GaN [P63mc], Cr on Ga's site at the threading edge (a-type) dislocation, Burgers vector 1/3⟨11-20⟩, line along [0001], glide plane (1-100), core structure: 8 ring, one defect per 10.4 Å of line by HSE06 on r²SCAN geometries (remark: not checked against measurements) → stable q (core site, E<sub>F</sub> − E<sub>V</sub> = E<sub>g</sub>/2) 0.00 e, equilibrium charge state q in the bulk for E<sub>F</sub> = E<sub>VBM</sub> + E<sub>g</sub>/2 1 e, +1/0 charge-state transition energy at the dislocation core, referenced to the bulk valence band edge 1.55 eV, 0/-1 charge-state transition energy at the dislocation core, referenced to the bulk valence band edge 2.57 eV, -1/-2 charge-state transition energy at the dislocation core, referenced to the bulk valence band edge 2.67 eV, charge transition level ε(+1/0) in the bulk, relative to the VBM 2.01 eV
zinc-blende ZnS(110), with one H2S for each top Zn, a third of them split into SH and H, band of the wag of SH2 bonded to Zn (mixed with the rock of SH2 bonded to Zn; the higher in wavenumber of 2 such; one mode per cell) at the reacting site after the step S-H* + HfCl4 → S-HfCl3* + HCl, 1.2 nm² cell by GGA-PBEsol (remark: the product may have lower forms) → harmonic vibrational wavenumber ν̃ 569 cm-1